formula, case, method, remark, "dopant solution energy per Ga atom, β-Ga2O3 consumed and monoclinic ZrO2 released [eV per Ga]", doping-induced change in the vacuum level difference (dopant-side surface minus opposite surface) [eV]
"substrate-free ZrO2 film 6 cation layers thick, cut parallel to the (-111) plane of the monoclinic P21/c crystal", "adsorbate-free, 2 Ga substituted for Zr and 1 O removed per 44 Å² cell, Ga one cation layer below the outermost", r2SCAN on r2SCAN+rVV10 geometries, not checked against measurements, 1.017, 0.11